Compound	Symmetry	System	Method	Average nearest-neighbor distance ⟨d_NN⟩ [Å]	Shortest Ni–neighbor distance in the first coordination shell [Å]	Distance from nickel to the furthest atom in its first coordination sphere [Å]
NiPtSi2	Pmn2_1	(010) in-plane biaxial strain of -3.6%, no out-of-plane cell relaxation	GGA-PBE	2.316	2.301	2.823